Simulation summary

Within r²SCAN+rVV10, the etch step (*N)SiF3 + HF(g) + NH3(g) → *NH + NH3(g) + SiF4(g) (HF breaking the last Si-N back bond, with NH3 as the proton's relay; once the site has reacted with 2 HF) on amorphous Si3N4 terminated with 4.3 F atoms and 4.3 NH groups per nm² (scission of the 1.67 Å bond at the Si with starting bonds Si-F 1.57, 1.58, 1.58 Å and Si-N 1.67 Å, in-plane cell area 1.16 nm²) (remark: its edge-sharing tetrahedra may be unusually reactive; one patch of a glass that a learned potential made; one site of one small amorphous model; the surface is metastable, as it has a lower form) is found to have a d(N–H) of the new bond in the product of 1.01 angstrom.